{"compound": "Ba2CuAu", "space_group": "P63/mmc", "system": "+1.5% uniaxial strain along [1-100]", "method": "DFT-PBEsol", "lowest zone-centre optic mode frequency (negative when imaginary) [cm⁻¹]": 11.73}
{"compound": "W2NbVTe8", "space_group": "Imm2", "method": "r2SCAN+rVV10", "average volume per atom [Å³ per atom]": 26.4}
{"compound": "Cu2GaIr", "space_group": "P4/mmm, #123", "method": "RPA@r2SCAN", "formation energy from the elements [eV per atom]": -0.23}
{"compound": "Hg4Pb2S3Se3", "space_group": "P1, #1", "method": "PET-OMAD-S (machine-learned potential)", "lowest zone-centre optic mode frequency (negative when imaginary) [cm⁻¹]": 20.54}
{"compound": "CsLiTeCl6", "space_group": "P312", "system": "at 2 GPa", "method": "DFT-r2SCAN", "low-frequency dielectric constant": 8.3}
{"compound": "Ga4In2P3Sb3", "space_group": "P3m1, #156", "method": "r2SCANh", "theoretical energy band gap [eV]": 0.44}
{"compound": "CdHg2Te5Zn2", "space_group": "I-4m2, #119", "method": "DFT-PBEsol", "B_0 [GPa]": 45}
{"compound": "F6IrPb", "space_group": "R-3, #148", "method": "DFT-HSE06", "average volume per atom [Å³ per atom]": 18.5}